SrRh2Sn2 (space group Cmme), substitutional Sb impurity at the Sn site (5-fold site), site fraction 1/12
functional: r²SCAN
cell parameter a: 6.399 Å
b lattice parameter: 6.410 Å
lattice parameter c: 10.79 Å
⟨dNN⟩ (dopant site, 5-fold coordination): 2.613 Å
atomic volume change ΔΩ/Ω0: -0.148 %

Ba2CuO4(001) surface (space group I4/mmm), 19.1 Å thin film
functional: HSE
remark: doubtful: it includes the strain energy of another functional's geometry
surface energy per unit area: 0.3 J/m2

TiCoNiZn(110) surface (space group F-43m), 8.1 Å thin film
functional: HISS
remark: doubtful: it includes the strain energy of another functional's geometry
surface energy per unit area: 2.1 J/m2

Sc4Zn3Al (space group R-3m), neutral Sc vacancy (14-fold site), 32 atoms per supercell
functional: HSE03
N(E) within ~0.4 eV of EF: 0.595 states/eV per atom